DFT results

PBEsol run on single Rh adatom at a close-packed step of Al(100) (remark: the same calculation in r2SCAN+rVV10 missed its lab check on metal adatoms; the adatom is metastable, as it's lower once it enters or rearranges the surface) finished: adsorption energy at the step's foot, from the free atom (negative if bound) = -7.672 eV
PBEsol run on a single Au adatom at an A step (with a square microfacet) of Ag(111) (remark: the same calculation in r2SCAN+rVV10 missed its lab check on metal adatoms) finished: adsorption energy at the step's foot, from the free atom (negative if bound) = -3.599 eV